Computed values

With HISS, we obtain for a Ga-site vacancy close to the interface of Si₃N₄ on the polar Al₀.₂₅Ga₀.₇₅N faces (0.7 Å into the Al0.25Ga0.75N from interface 1, the metal face, (0001), of Al0.25Ga0.75N against Si3N4, at a site bonded to 4 N, Fermi level at the VBM of Al0.25Ga0.75N, against α-Ga) (remark: one site in one model; includes a wider rearrangement of the stack; not converged with the cell's size; a hybrid's energy for a metal is a doubtful reference; not checked against measurements) a defect formation energy E_f for q = +4 of 1.87 eV and a defect formation energy E_f for q = +3 of 2.41 eV.

Calculations on interstitial O near the interface of amorphous Al2O3 on amorphous InGa3Zn2O8 (5.4 Å into the amorphous Al2O3 from interface 1, bonded to 1 Al + 1 O at charge 0, bonded to 3 Al at charge -2) with DFT (r2SCAN) (remark: one site in one model; a metastable level in HSE06; the same calculation in HSE06 missed its lab check) yield a (0/-1) charge transition level above the a-InGa₃Zn₂O₈ VBM of 1.52 eV and a (-1/-2) charge transition level above the a-InGa₃Zn₂O₈ VBM of 0.50 eV.

With PBEsol on r²SCAN geometries, we obtain for a Ti vacancy (in the electrode's outer plane; nearest its centre are Ti at 1.8 Å, O at 2.0 Å and N at 2.1 Å) in a stack of TiN(001)/m-HfO₂(010)/TiN(001) (+3.7 O/nm²) (remark: atoms' shifts narrowly missed their lab check; one small model of the interface; includes a wider rearrangement of the stack; atoms move off their sites) a defect-induced Hf 4f core-level binding-energy shift without final-state effects, for an individual atom 3.1 Å from the defect centre of 0.02 eV, a defect-induced N 1s core-level binding-energy shift without final-state effects, for an individual atom 3.5 Å from the defect centre of -0.03 eV and a defect-induced O 1s core-level binding-energy shift without final-state effects, for an individual atom 3.6 Å from the defect centre of 0.06 eV.

With HSE06-D3(BJ)//r²SCAN+rVV10, we obtain for the reaction Zr(NMe2)2* + 2 F* → Zr vacancy + ZrF2(NMe2)2(g) at a top Zr atom (originally bonded to 6 F) on amorphous ZrF₄ (lateral cell area of 1.39 nm²) (remark: not checked against measurements; a state may be metastable; one site of one small amorphous model) an E_des(etch product) of 3.21 eV.